First-principles data

[PBE] Cr3Co3C [Fd-3m, No. 227]: E_form = 0.08 eV per atom
[r2SCAN] Ag2CdSnSSe3 [Cm, No. 8]: cell length a = 8.349 Å, cell parameter along the b axis = 8.453 Å, unit-cell edge length c = 7.409 Å, ρ_calc = 5.486 g/cm³, ⟨d_NN⟩ = 2.520 Å